{"compound": "(001)-oriented TiAl2 surface", "space_group": "I41/amd", "system": "6.0 Å film", "method": "EAM (force field)", "surface energy [J/m²]": 1.08}
{"compound": "PtPdIn", "space_group": "C2/m", "system": "(010) surface, 4.1 Å film", "method": "PET-OMat-S (machine-learned potential)", "surface energy [J/m²]": 1.22}
{"compound": "rutile MgF2", "space_group": "P42/mnm", "system": "(110) surface, 16.4 Å film", "method": "LDA (VWN)", "remark": "doubtful: it includes the strain energy of another functional's geometry", "surface energy [J/m²]": 0.82}
{"compound": "YNi2Al2", "space_group": "I4/mmm", "system": "(100) surface, 6.0 Å film", "method": "HSE", "remark": "doubtful: it includes the strain energy of another functional's geometry", "surface energy [J/m²]": 1.59}
{"compound": "(10-10)-oriented AlSnO3 surface", "space_group": "P-31m", "system": "8.6 Å film", "method": "DFT-LDA", "remark": "doubtful: it includes the strain energy of another functional's geometry", "surface energy [J/m²]": 1.36}
{"compound": "(010)-oriented YSc5S6 surface", "space_group": "C2/m", "system": "11.0 Å film", "method": "BEEF-vdW", "remark": "doubtful: it includes the strain energy of another functional's geometry", "surface energy [J/m²]": 0.97}
{"compound": "(110)-oriented Pt3Sb2 surface", "space_group": "Ibam", "system": "11.1 Å film", "method": "HSE", "remark": "doubtful: it includes the strain energy of another functional's geometry", "surface energy [J/m²]": 1.43}
{"compound": "(11-20)-oriented In5NP2Sb2 surface", "space_group": "R3m", "system": "6.3 Å film", "method": "r²SCAN", "remark": "doubtful: the cells may differ in a second way, such as a distortion that only some of them made, so their differences needn't come from the stated change", "surface energy [J/m²]": 0.43}
{"compound": "Cs2YbCl4", "space_group": "I4/mmm", "system": "(100) surface, 5.3 Å film", "method": "HISS", "remark": "doubtful: it includes the strain energy of another functional's geometry", "surface energy [J/m²]": 0.15}
{"compound": "(10-11)-oriented RhPt surface", "space_group": "R-3m", "system": "4.7 Å film", "method": "GGA-PBEsol", "surface energy [J/m²]": 2.33}
{"compound": "(11-20)-oriented TaNb2C2 surface", "space_group": "R-3m", "system": "9.4 Å film", "method": "r²SCAN+SOC", "surface energy [J/m²]": 3.33}
{"compound": "RhAl3", "space_group": "P63/mmc", "system": "(11-20) surface, 10.6 Å film", "method": "PET-OMAD-S (machine-learned potential)", "surface energy [J/m²]": 1.28}
{"compound": "(101)-oriented SrMg4 surface", "space_group": "I4/m", "system": "12.8 Å film", "method": "vdW-DF3-opt2", "remark": "doubtful: it includes the strain energy of another functional's geometry", "surface energy [J/m²]": 0.78}
{"compound": "Cs3K2AgSb2", "space_group": "R-3m", "system": "(11-20) surface, 9.3 Å film", "method": "DFT-LDA", "remark": "doubtful: it includes the strain energy of another functional's geometry", "surface energy [J/m²]": 0.37}
{"compound": "(100)-oriented InBi surface", "space_group": "P4/nmm", "system": "12.2 Å film", "method": "GGA-PBEsol", "surface energy [J/m²]": 0.50}
{"compound": "(111)-oriented delta-Cr surface", "system": "6.8 Å film", "method": "HSE", "remark": "doubtful: it includes the strain energy of another functional's geometry", "surface energy [J/m²]": 3.88, "expt.": "Cr (phase not stated): mean surface energy 2.3 J/m² (at melting point)"}
{"compound": "(010)-oriented ordered Sn0.4Ge0.6Se0.8Te0.2 surface", "space_group": "Cm", "system": "6.1 Å film", "method": "HSE", "surface energy [J/m²]": 0.29}
{"compound": "(10-10)-oriented RhZn2Al6 surface", "space_group": "P-62m", "system": "12.3 Å film", "method": "DFT-LDA", "remark": "doubtful: it includes the strain energy of another functional's geometry", "surface energy [J/m²]": 1.26}
{"compound": "(10-10)-oriented δ-Pd2Al3 surface", "system": "18.2 Å film", "method": "GGA-PBEsol", "surface energy [J/m²]": 1.99}
{"compound": "(10-10)-oriented Sc6ZnTe2 surface", "space_group": "P-62m", "system": "6.7 Å film", "method": "HISS", "remark": "doubtful: it includes the strain energy of another functional's geometry", "surface energy [J/m²]": 0.86}
{"compound": "(11-20)-oriented BiInF6 surface", "space_group": "R-3", "system": "11.7 Å film", "method": "r²SCAN", "remark": "doubtful: it includes the strain energy of another functional's geometry", "surface energy [J/m²]": 0.54}
{"compound": "CoNi3Cu2", "space_group": "Pmn21", "system": "(100) surface, 4.9 Å film", "method": "HSE03", "remark": "doubtful: it includes the strain energy of another functional's geometry", "surface energy [J/m²]": 1.73}
{"compound": "Hf2TiN", "space_group": "Immm", "system": "(100) surface, 11.3 Å film", "method": "PET-MAD-S 1.6 (machine-learned potential)", "surface energy [J/m²]": 2.48}
{"compound": "(101)-oriented Ca2LaZn3 surface", "space_group": "P4/mmm", "system": "10.3 Å film", "method": "BEEF-vdW", "remark": "doubtful: it includes the strain energy of another functional's geometry", "surface energy [J/m²]": 0.91}
{"compound": "Ba9Ga4", "space_group": "I4/m", "system": "(101) surface, 10.4 Å film", "method": "HISS", "remark": "doubtful: it includes the strain energy of another functional's geometry", "surface energy [J/m²]": 0.28}
{"compound": "(110)-oriented ordered Ta0.5Nb0.5W0.5Mo0.5 surface", "space_group": "P4mm", "system": "6.8 Å film", "method": "r²SCAN+SOC", "remark": "doubtful: it includes the strain energy of another functional's geometry", "surface energy [J/m²]": 3.01}
{"compound": "(010)-oriented Pt2AuZn6 surface", "space_group": "C2/m", "system": "5.7 Å film", "method": "GGA-PBEsol", "surface energy [J/m²]": 1.44}
{"compound": "(110)-oriented zinc-blende BePo surface", "system": "8.2 Å film", "method": "HSE", "surface energy [J/m²]": 0.34}
{"compound": "(110)-oriented Pd3AuZn4 surface", "space_group": "P4/mmm", "system": "8.2 Å film", "method": "r²SCAN", "surface energy [J/m²]": 1.35}
{"compound": "(100)-oriented YbAu3 surface", "space_group": "Pmmn", "system": "4.9 Å film", "method": "BEEF-vdW", "remark": "doubtful: it includes the strain energy of another functional's geometry", "surface energy [J/m²]": 0.62}
{"compound": "(110)-oriented MgAuAg3 surface", "space_group": "Cmcm", "system": "7.9 Å film", "method": "r²SCAN+SOC", "remark": "doubtful: it includes the strain energy of another functional's geometry", "surface energy [J/m²]": 1.17}
{"compound": "(11-20)-oriented ordered Cd0.5Hg0.5Se0.5Te0.5 surface", "space_group": "R3m", "system": "8.9 Å film", "method": "GGA-PBEsol", "surface energy [J/m²]": 0.20}